NbOI2-type NbOF2 monolayer, antipolar form with alternate rows of cells pointing opposite ways, on the polar phase's lattice by DFT (PBEsol) (remark: not checked against measurements) => energy relative to the polar form -3.7 meV per 8-atom cell
NbOClBr monolayer adopting the NbOI2 structure, bridging Cl and Br alternating, metals dimerized across Cl, antipolar form with alternate rows of cells pointing opposite ways, on the polar phase's lattice by r2SCAN+rVV10 (remark: not checked against measurements) => energy relative to the polar form 0.6 meV per 8-atom cell
NbOFCl monolayer adopting the NbOI2 structure, bridging Cl and F alternating, metals dimerized across Cl, in a form with the cell's two metals shifted opposite ways, on the polar form's lattice by r2SCAN+rVV10 (remark: not checked against measurements) => energy relative to the polar form -4.7 meV per 8-atom cell
TaOBrI monolayer adopting the NbOI2 structure, bridging Br and I alternating, metals dimerized across Br, with no polar displacement, on the polar form's lattice by r2SCAN meta-GGA (remark: not checked against measurements; it has no polar well) => energy relative to the polar form 0.0 meV per 8-atom cell
NbOI2-type ZrOF2 monolayer, with no polar displacement, on the polar form's lattice by r2SCAN meta-GGA (remark: not checked against measurements; it has no polar well) => energy relative to the polar form 0.0 meV per 8-atom cell